Computed values

crystal  theory  remark  result
Re electrode on a-SiO2  r²SCAN  a learned potential made the glass  effective gate work function φ_m,eff 4.22 eV; work function of the separated electrode 4.46 eV; unrelaxed work of adhesion 1.18 J/m^2
fcc Pt(111)/wolframite NiWO4(120) stack  r2SCAN+rVV10  this method failed a lab check: work of separation  W_sep 0.702 J/m^2
Be3Hf electrode on a-ZrO2  r²SCAN  a learned potential made the glass  work function of the separated electrode 3.83 eV; unrelaxed work of adhesion 3.94 J/m^2
hexagonal Hf(0001) deposited on hexagonal GaN(11-20), coincidence cell 4  r2SCAN+rVV10 with HSE06 band edges  this method failed a lab check: a barrier's change between two metals on one substrate  n-type Schottky barrier 0.558 eV; p-type Schottky barrier 2.64 eV